Task: estimate the PBE+D3(BJ) result for tetragonal lutetium oxyiodide (LuOI) (space group P4/nmm, no. 129) (ε_biax = +2% in the (001) plane).
Answer: static permittivity 18

Task: estimate the DFT-PBEsol result for cubic calcium fluoride (CaF2) (space group Fm-3m, no. 225).
Answer: static permittivity 8
In the lab, it shows a static permittivity of 6.85 (at audio frequency).

Q: What does DFT-r2SCAN give for wurtzite zinc sulfide?
A: The static permittivity is 8.
In the lab, ZnS (phase not stated) shows a static permittivity of 8.7.

Task: estimate the DFT-PBEsol result for orthorhombic ordered Ge0.5Si0.5O2 (space group Cmmm, no. 65).
Answer: static permittivity 12

Q: What does DFT-r2SCAN give for MgZnO2 (space group P3m1) (at 5 GPa)?
A: The static permittivity is 7.

Q: What does DFT-PBE give for Ga2AlAs3 (space group Imm2) (+1.6% uniaxial strain along [010]) (remark: doubtful)?
A: The static permittivity is 16.

Task: estimate the DFT-PBEsol result for LaYO3 (space group P3m1) (+2% biaxial strain in the (0001) plane).
Answer: static permittivity 24
When LaYO3 (Pnma) is measured, the static permittivity is 29 (film, La2O3 and Y2O3 combined 1:1).

Q: What does DFT-PBE give for rocksalt magnesium oxide (ε_biax = +1.2% in the (111) plane)?
A: The static permittivity is 11.
When unstrained MgO (periclase, Fm-3m) is measured, the static permittivity is 9.65 (at 1 MHz).

Task: estimate the DFT-PBEsol result for rhombohedral Na2HCl (space group R-3m, no. 166) (ε_biax = -0.8% in the (0001) plane).
Answer: static permittivity 9

Q: What does DFT-r2SCAN give for NiAs-type BaO (space group P63/mmc) (-1% biaxial strain in the (0001) plane)?
A: The static permittivity is 22.
In experiments on unstrained BaO (rocksalt, Fm-3m), the static permittivity is 34.

Q: What does DFT-PBEsol give for tetragonal KAg2PS4 (space group I-42m, no. 121) ((100) biaxial strain, ε∥ = +3%, ε⊥ = 0)?
A: The static permittivity is 11.

Task: estimate the DFT-PBE result for trigonal Zn3S2Se (space group P3m1, no. 156).
Answer: static permittivity 10

Task: estimate the DFT-PBEsol result for zincblende zinc telluride (remark: doubtful).
Answer: static permittivity 11
As measured, it has a static permittivity of 9.67 (sphalerite).

Q: What does DFT-PBEsol give for greenockite (cadmium sulfide) (remark: doubtful)?
A: The static permittivity is 10.
Experimentally, it has a static permittivity of 10 (hexagonal, at 1 MHz).

Q: What does DFT (LDA) give for cubic cesium chloride (CsCl) (space group Pm-3m, no. 221) (ε_biax = -3% in the (110) plane)?
A: The static permittivity is 7.
When unstrained CsCl (Pm-3m) is measured, the static permittivity is 7.2 (infrared reflectivity oscillator fit).

Q: What does DFT-PBEsol give for xenotime yttrium phosphate (space group I41/amd, no. 141)?
A: The static permittivity is 9.
In the lab, it shows a static permittivity of 8.1 (xenotime, natural mineral).